Within r²SCAN, an O atom (bonded to 1 In and 2 Ga; 2.66 Å from the defect) at interstitial H (charge -1; as H on metal; nearest metals Ga at 1.6 Å, In at 2.0 Å, Ga at 2.9 Å, Ga at 3.1 Å and Ga at 3.1 Å) in amorphous InGaZnO4 of low density (5.24 g/cm³) (remark: such values missed their lab check; a learned potential made the glass; usually not the lowest form at this charge) is found to have a C_Q (e²qQ/h) of ¹⁷O of 5.36 MHz and an electric-field-gradient (EFG) asymmetry η of 0.35.